Tl3MoF6 in C2/m, wavelength: 193 | HSE06 with independent particles, at long wavelengths | HSE06 independent-particle birefringence in the long-wavelength limit: 0.026
delafossite CuRhO2 in R-3m | Boltzmann transport at a constant relaxation time (r²SCAN's bands fitted to HSE06's, with spin-orbit coupling) | hole conductivity effective mass at p = 10²¹ cm⁻³ and 600 K: 2.45 m_0 | Seebeck coefficient at 600 K and a hole concentration of 10²¹ cm⁻³ in the constant relaxation time approximation: 217 μV K⁻¹ | n-type power factor anisotropy at 600 K (best-axis peak over worst-axis value at the same doping): 1.0 | ratio of the maximum p-type power factor along the best axis to the worst-axis power factor at the same carrier concentration and 600 K: 5.5 | n-type Fermi surface complexity factor Nv*K* (10²¹ cm⁻³, 600 K): 5.7 | hole complexity factor at 600 K and p = 10²¹ cm⁻³: 3.4
α-TiNBr in Pmmn | rev-vdW-DF2 | ΔHf: -1.49 eV per atom
TaGeSb in P4/nmm | r²SCAN, intrinsic part, bands filled at 300 K | spin Hall conductivity σSH from the r2SCAN meta-GGA: -236 ħ/e S/cm | unconventional spin Hall conductivity (r²SCAN, spin polarisation along the spin flow): 5 ħ/e S/cm